Calculated properties

## bare (110) face of molybdenum, reaction [C5H7O2]* + Mo(NtBu)2(NMe2)2 → NMe2* + [C5H7O2]Mo(NtBu)2(NMe2)* (Mo(NtBu)2(NMe2)2 = bis(tert-butylimido)bis(dimethylamido)molybdenum) at a full inhibitor layer of acetylacetone (enol) (bound by Hacac → C5H7O2* + ½ H2; 3.3 per nm²), less one molecule per cell,, 1.54 nm² supercell
rev-vdW-DF2//r²SCAN+rVV10 results
remark: not checked against measurements
reaction energy before product desorption, relative to the separated reactants: 0.46 eV

## otherwise Cl-terminated Si(001)-(2×1), reaction H* + H* → H2(g) (recombinative desorption) at the two atoms of one dimer (Ge-H and Ge-H), 2.36 nm² surface cell
ωB97M-V//r²SCAN+rVV10 with a CCSD(T) cluster correction results
remark: not checked against measurements
E_rxn to fully separated products: 1.63 eV
reaction energy to the adsorbed products, before desorption: 1.52 eV
desorption energy of the gaseous product: 0.11 eV

## unpassivated MgO(100) surface, etch step *Mg + *OH + HCl(g) → *Mg-Cl + H2O(g) (HCl turning OH into H2O; once the site has reacted with 1 HCl), 1.41 nm² surface cell
HSE06-D3(BJ)//r²SCAN+rVV10 results
remark: not checked against measurements; other bonds change too
energy of reaction for the most favourable site examined, with reactants and products at infinite separation: 0.36 eV

## bare Ru(0001), reaction SiH2Cl2 → SiH2Cl* + Cl* (dissociative adsorption), 1.01 nm² cell
r²SCAN+rVV10 results
remark: not checked against measurements; other bonds change too
energy change on going from the separated reactants to the product: -4.00 eV

## dried amorphous SiO2, with strained, exposed Si and 1.4 free OH per nm², reaction O-H* + GeH4 → O-GeH3* + H2, 1.45 nm² cell
r²SCAN+rVV10 results
remark: not checked against measurements; one patch of a glass that a learned potential made; the slab has a lower form
reaction energy before product desorption, relative to the separated reactants: -0.38 eV
reaction energy from the separated reactants to the separated products: -0.34 eV
desorption energy of the gaseous by-product: 0.04 eV

## amorphous Si2N2O surface with 1.7 NH2/nm², 3.4 OH/nm² and 3.4 NH/nm², etch step (*NH)2(*O)SiF + HF(g) + NH3(g) → (*NH)(*O)SiF2 + *NH2 + NH3(g) (HF breaking the Si-N back bond, with NH3 as the proton's relay), cleaving the 1.71 Å bond of the Si initially bound to F, O, N and N at 1.59, 1.64, 1.69 and 1.71 Å, respectively, 1.18 nm² slab cell
r²SCAN+rVV10 results
remark: not checked against measurements; its edge-sharing tetrahedra may be unusually reactive; one patch of a glass that a learned potential made; one site of one small amorphous model; the surface is metastable, as it has a lower form
reaction energy from separated reactants to separated products: -1.37 eV
energy of reaction from infinitely separated reactants to surface-bound products prior to desorption: -1.77 eV
desorption energy of the gas-phase product: 0.40 eV

## the reaction CH2N* → CH2* + N* on Ni(111)
optB88-vdW//rev-vdW-DF2 results
remark: not checked against measurements
ΔE_rxn (species adsorbed separately): 0.39 eV

## CH3CH2I* → CH3CHI* + H* on Rh(111)
optB88-vdW//rev-vdW-DF2 results
remark: not checked against measurements
ΔE_rxn (species adsorbed separately): 1.62 eV

## SiCl* + H* → HCl* + Si* on Ir(111)
optB88-vdW//rev-vdW-DF2 results
remark: not checked against measurements
ΔE_rxn (species adsorbed separately): 1.68 eV

## decomposition of adsorbed Al(CH3CH(CH2)CH3)2(Me-amd) to adsorbed Al(CH3CH(CH2)CH3)(Me-amd) and CH3CH(CH2)CH3 on the (110) surface of IrAl terminated by aluminum and iridium, Me-amd: N,N'-dimethylacetamidinate
RPBE//rev-vdW-DF2 results
remark: this method puts whole depositions too far uphill
ΔE_rxn (species adsorbed separately): -0.78 eV

## amorphous ZrO2, reaction Zr-O + H2 → Zr-H + H-O of one molecule with one Zr-O bond, at one 2.16 Å bond picked for a low product, with the attacked Zr bonded to 6 O, and the leaving O to 3 Zr at angles of 101° and 102° to the bond
r²SCAN on r²SCAN+rVV10 geometries results
remark: the same calculation in r2SCAN+rVV10 missed its lab check on reaction energies; a learned potential made the glass; other bonds change too; the search is unsure in glasses with a metal; the attacked bond doesn't fully break; includes a lasting rearrangement of the glass
E(product) − E(empty glass) − E(free molecule): 0.52 eV

## SiI(CH3)3* → Si(CH3)3* + I* on Cu(111)
r²SCAN+rVV10//rev-vdW-DF2 results
remark: not checked against measurements
ΔE_rxn (species adsorbed separately): -0.95 eV

## Si(100) 2×1 with both atoms of every dimer bearing one F, etch step (*Si)2(*SiF)GeF → the surface without it + GeF2(g) (GeF2 leaving, with its neighbour's F; Ge in place of the reacting Si atom), 1.18 nm² surface cell
RPBE//r²SCAN+rVV10 results
remark: r2SCAN+rVV10 missed its lab check on desorption; for the first to leave a perfect terrace
energy of reaction with the products at infinite separation: 3.54 eV
product desorption energy: 0.01 eV

## *SiCl2OH → *SiCl2 + *OH on the Si-terminated (112) facet of tetragonal-phase MoSi2
optB88-vdW//rev-vdW-DF2 results
remark: not checked against measurements
ΔE_rxn (species adsorbed separately): -0.17 eV

## the reaction cyclo[CH(SiCl3)CHCHCHCH]* → (Cp)* + SiCl3* on Si-terminated C54-TiSi2(111)
RPBE//rev-vdW-DF2 results
remark: not checked against measurements; the surface itself rearranges
ΔE_rxn (species adsorbed separately): -0.40 eV

## dissociation of adsorbed CH2NH2 into adsorbed CH2 and NH2 on the Si-terminated NbSi2(10-12) surface
rev-vdW-DF2 results
remark: not checked against measurements
ΔE_rxn (species adsorbed separately): -0.95 eV